Compound; System; Theory; Remark; Result
Ru(0001) bearing 4.0 terrace Cl per nm²; etch step *RuO3 + *Cl → RuO3Cl(g) (the Ru is an adatom, and takes Cl from the terrace), 1.01 nm² supercell; r2SCAN+rVV10; "not checked against measurements; a higher saddle may lie on the way; a lower path may exist; a structure isn't fully relaxed"; barrier height 1.20 eV
NH2/NH-terminated β-Si3N4(0001) (6.0 NH2/nm², 6.0 NH/nm²); etch step (*N)2(*NH)Si(SH) + H2O(g) → (*N)2(*NH)Si(OH) + H2S(g) (H2O replacing SH), cell area 1.50 nm²; RPBE//r2SCAN+rVV10; "r2SCAN+rVV10 missed its lab check on barriers; a higher saddle may lie on the way"; "activation energy from the adsorbed state 2.10 eV; TS energy relative to isolated reactants 1.96 eV; reverse activation energy relative to the adsorbed products 2.68 eV"
α-cristobalite SiO2(101) with 4.9 single silanols per nm²; "reaction O-SiH3* + H2O → O-SiH2(OH)* + H2 (co-reactant's ligand exchange; following O-H* + SiH3(NiPr2) → O-SiH3* + HNiPr2; the grafted Si is bonded to one O of the surface), 1.63 nm² cell"; ωB97M-V//r2SCAN+rVV10; r2SCAN+rVV10 missed its lab check on barriers; "activation energy from the adsorbed state 1.50 eV; ETS relative to separated reactants 0.85 eV; reverse activation energy from the adsorbed products 2.20 eV"
pristine monoclinic ZrO2(-111); ligand transfer O* + NbCl5 → O-NbCl4* + Cl*, which hands Cl to a top Zr atom (originally bonded to 6 O), 1.33 nm² supercell; r2SCAN+rVV10; "not checked against measurements; a higher saddle may lie on the way"; "activation energy from the adsorbed state 0.39 eV; transition state energy with respect to the separated reactants -2.97 eV; reverse reaction barrier 0.67 eV"
amorphous Al2O3 with 7.2×10¹⁴ OH/cm²; reaction O-H* + Hf(MeCp)2Me(OMe) → O-Hf(MeCp)2Me* + MeOH (Hf(MeCp)2Me(OMe) = methoxo(methyl)bis(methylcyclopentadienyl)hafnium), surface cell area 2.22 nm²; rev-vdW-DF2//r2SCAN+rVV10; "r2SCAN+rVV10 missed its lab check on barriers; a lower path may exist; includes a rearrangement of the surface; one patch of a glass that a learned potential made; the slab has a lower form"; activation barrier from the adsorbed state 0.65 eV
bare W(110); "reaction [CH3O3S]* + Hf(NMe2)4 → NMe2* + [CH3O3S]Hf(NMe2)3* (Hf(NMe2)4 = tetrakis(dimethylamido)hafnium) at a full inhibitor layer of methanesulfonic acid (bound by MeSO3H → CH3SO3* + ½ H2; 6.1 per nm²), less one molecule per cell,, 1.48 nm² cell"; rev-vdW-DF2//r2SCAN+rVV10; "not checked against measurements; a lower path may exist; an unconfirmed saddle; its electronic state is in doubt"; activation barrier from the adsorbed state 2.47 eV
amorphous TiO2 with 4.1×10¹⁴ OH/cm²; "reaction O-H* + HfCp2Cl2 → O-Hf(C5H5)Cl2* + CpH (with further changes of bonds; HfCp2Cl2 = dichlorobis(cyclopentadienyl)hafnium), surface cell area 1.46 nm²"; ωB97M-V//r2SCAN+rVV10; "r2SCAN+rVV10 missed its lab check on barriers; one patch of a glass that a learned potential made"; "activation barrier from the adsorbed state 1.01 eV; ETS relative to the separated reactants -0.51 eV"
Si2N2O with an amorphous structure; reaction Si-O + H2 → Si-H + H-O of one molecule with one Si-O bond, for the bond with the lowest-energy transition state found; rev-vdW-DF2 on r2SCAN+rVV10 geometries; "barely checked against measurements; a learned potential made the glass; probably about 0.2 eV too low, to judge by coupled cluster on molecules; the attacked bond doesn't fully break"; activation energy relative to the molecule's lowest-energy state next to the bond 1.69 eV
clean (100) surface of TiN; "reaction [C4H9S]* + Ru(tmm)(CO)3 → [C4H9S]Ru(tmm)(CO)2* + CO (Ru(tmm)(CO)3 = tricarbonyl(trimethylenemethane)ruthenium) at a full inhibitor layer of butanethiol (bound by BuSH → C4H9S* + ½ H2; 5.6 per nm²), surface cell area 1.78 nm²"; optB88-vdW//r2SCAN+rVV10; "not checked against measurements; from a constrained structure, not a true saddle; its electronic state is in doubt; the reference layer relaxed to a lower form"; activation barrier from the adsorbed state 5.11 eV
otherwise H-passivated Si(001)-2×1 surface; "reaction SiH2Cl2(g) → SiH2Cl* + Cl* (dissociative adsorption; SiH2Cl goes to the Ge atom and Cl to the Si atom) at the two atoms of one dimer (bare Si and bare Ge), 2.36 nm² supercell"; rev-vdW-DF2//r2SCAN+rVV10; r2SCAN+rVV10 missed its lab check on barriers; "activation energy from the adsorbed state 0.18 eV; ETS relative to separated reactants -0.23 eV; Ea,rev 1.65 eV; overall energy barrier (largest rise from any state to a later one) 0.18 eV"
GaN(10-10) with all top-layer Ga and N atoms singly terminated by OH and H, respectively; etch step *Ga + *OH + HF(g) → *Ga-F + H2O(g) (HF turning OH into H2O), cell area 0.99 nm²; HSE06-D3(BJ)//r2SCAN+rVV10; not checked against measurements; "activation energy from the adsorbed state 0.27 eV; TS energy relative to isolated reactants -0.51 eV; reverse activation energy relative to the adsorbed products 0.11 eV; ΔE_overall (maximum of later-state minus earlier-state energy, incl. desorption) 0.58 eV"
otherwise uncovered Si(001)-2×1 surface, one Sb atom buried just below the reacting site; reaction Cl* + H* → HCl(g) (recombinative desorption) at neighbouring atoms of two dimers in one row (Si-Cl and Si-H), 2.36 nm² supercell; HSE06-D3(BJ)//r2SCAN+rVV10; "r2SCAN+rVV10 missed its lab check on barriers; its electronic state is in doubt; the saddle may be that of another motion"; "forward activation energy 2.48 eV; reverse activation energy from the adsorbed products 0.06 eV; ΔE‡_overall, largest rise from any state to a subsequent one, desorption step included 2.88 eV"
silicon-rich hydrogenated amorphous silicon nitride (SiN:H) with 13% H (modelled as Si52N56H16); reaction Si-N + NH3 → Si-NH2 + H-N of one molecule with one Si-N bond, at one 1.71 Å bond picked as typical, with the attacked Si bonded to 1 H and 3 N, and the leaving N to 3 Si at angles of 115° and 118° to the bond; rev-vdW-DF2 on r2SCAN+rVV10 geometries; "barely checked against measurements; the glass is a bond-switching model; other bonds change too; probably about 0.2 eV too low, to judge by coupled cluster on molecules; includes the molecule's move from another atom, where it may react more easily; the attacked bond doesn't fully break"; activation energy relative to the molecule's lowest-energy state next to the bond 2.29 eV
amorphous WO3 with an OH density of 4.1 nm⁻², as a model of native W oxide; "reaction BuSH → SBu* + H* (by S-H scission; BuSH = butanethiol), surface cell area 1.46 nm²"; optB88-vdW//r2SCAN+rVV10; "r2SCAN+rVV10 missed its lab check on barriers; one patch of a glass that a learned potential made"; "activation barrier from the adsorbed state 1.23 eV; ETS relative to the separated reactants 0.21 eV"
(111) surface of silicon with one H atop every top-layer Si atom; etch step (*Si)GeI3 + HCl(g) → *SiH + GeI3Cl(g) (HCl breaking the last Ge-Si back bond), 1.15 nm² supercell; HSE06-D3(BJ)//r2SCAN+rVV10; "r2SCAN+rVV10 missed its lab check on barriers; a lower path may exist"; "activation energy from the adsorbed state 2.66 eV; transition state energy with respect to the separated reactants 2.37 eV; reverse activation energy from the adsorbed products 2.25 eV; max_(i<j) (Ej − Ei) along the reaction path, including desorption 2.66 eV"
(100) germanium with a 2×1 dimer reconstruction and every dimer atom singly H-terminated; etch step (*Ge)2(*GeH)GeH + H2O(g) + NH3(g) → (*Ge)2(*GeH)Ge(OH) + H2(g) + NH3(g) (H2O replacing H, with NH3 as the proton's relay), cell area 1.28 nm²; RPBE//r2SCAN+rVV10; r2SCAN+rVV10 missed its lab check on barriers; "activation energy from the adsorbed state 1.29 eV; TS energy relative to isolated reactants 1.34 eV; reverse activation energy relative to the adsorbed products 1.13 eV; ΔE_overall (maximum of later-state minus earlier-state energy, incl. desorption) 1.34 eV"